Calculated properties

- Sr4Zn3Sb8 (I-42m, #121): r2SCAN+rVV10 minimum Zn–Sb interatomic distance 2.69 Å, nearest-neighbour spacing d(Sb–Sb) 3.08 Å, minimum Sr–Sb interatomic distance 3.34 Å
- BaScGe (P4/nmm, #129): r2SCAN meta-GGA minimum Sc–Ge interatomic distance 2.80 Å, minimum Ba–Ge interatomic distance 3.50 Å
- VTe3 (P21/m, #11): r2SCAN+rVV10 nearest-neighbour spacing d(Te–Te) 2.68 Å, minimum V–Te interatomic distance 2.77 Å
- Cr(HSeO3)(SeO3)·2H2O (Pc, #7): r2SCAN+U+rVV10 minimum H–O interatomic distance 0.98 Å, minimum Se–O interatomic distance 1.69 Å, minimum Cr–O interatomic distance 1.95 Å